{"formula": "MgZr(SO4)3", "sg": "R3c", "xc": "hybrid DFT (HSE06)", "calculated bandgap [eV]": 6.0}
{"formula": "molybdenum monoxide", "sg": "I41/amd", "xc": "DFT (r2SCAN)", "magnetic moment [μB per atom]": 0.0}